DFT results

We ran r²SCAN on an As-on-Ga antisite complexed with Be substituting for Ga in GaAs (gallium arsenide) (charge +1, Cs symmetry, local vibrational mode: the 2nd highest of 3) and found that its harmonic wavenumber is 478 cm-1 and its harmonic wavenumber (64-site cell, one k-point) is 481 cm-1.